1. slab model of the orthorhombic Pca21 Hf0.5Zr0.5O2 (111) surface (free-standing, 5 cation layers), polar axis c, Hf and Zr in alternate planes, at +3% biaxial strain, with 1 × (OH⁻ added on the positive face and H⁺ added on the negative face) per 48 Å² cell: r2SCAN+rVV10 (remark: the same calculation in HSE06 missed its lab check; sensitive to the arrangement of H; the k-mesh can miss a band edge) ionisation energy (from the bulk band edge, polarization's positive face) 7.09 eV, ionisation energy (from the bulk band edge, polarization's negative face) 6.16 eV